Simulation summary

With PET-MAD-S 1.6+D3(BJ) (machine-learned potential), we obtain for SrTiV2O8 (C2/m) an elastic-constant Debye temperature TD of 439.2 K.
Calculations on triclinic KGaBr6 (P1) with PBEsol yield an elastic-constant Debye temperature TD of 69.69 K.
With r2SCAN, we obtain for orthorhombic Hf2ZrTiN4 (Pmmm) an elastic-constant Debye temperature TD of 603.3 K.
With PBEsol, we obtain for orthorhombic In3AlO6 (Cmc21) an elastic-constant Debye temperature TD of 441.5 K.
With LDA, we obtain for Pb2SnS3 (Immm) (started as Imm2) an elastic-constant Debye temperature TD of 260.5 K.
With PBEsol, we obtain for tetragonal Mg2TiPb (P4/mmm) (in the unit cell of Mg2TiHg) an elastic-constant Debye temperature TD of 353.7 K.
Calculations on tetragonal TiCoAgAl (I-4m2) with HSE12s (remark: doubtful: it relaxed to a cell whose proportions differ from the given one's by over 8%) yield an elastic-constant Debye temperature TD of 296.2 K.
With r2SCAN, we obtain for GeSi7 (P-4m2) an elastic-constant Debye temperature TD of 599.1 K.